Computed values

Compound & Case & Theory & Remark & ¹¹⁵In quadrupole coupling C_Q (eQV_zz/h) [MHz] \\
\hline
amorphous InGaZnO4 of low density (4.75 g/cm³) & In atom (bonded to 5 O; 3.80 Å from the defect) at an O vacancy holding one H (charge +1; as H on metal; the missing O was bonded to 1 In, 2 Ga and 1 Zn; nearest metals Ga at 1.9 Å, Ga at 2.2 Å, In at 2.3 Å, Zn at 2.5 Å and Ga at 3.0 Å) & HSE06 on r2SCAN geometries & such values missed their lab check, which had only other elements; a learned potential made the glass & -232 \\